1. free-standing (100)-oriented anatase TiO2 film (I41/amd, 8 cation layers thick), 2 by 1 cell, each surface having taken up 4 HCl for every 72 Å²: one-shot HSE06 on r2SCAN+rVV10 orbitals and geometries (remark: not checked against measurements; sensitive to the arrangement of H; the k-mesh can miss a band edge) average ionization potential of the two surfaces 8.52 eV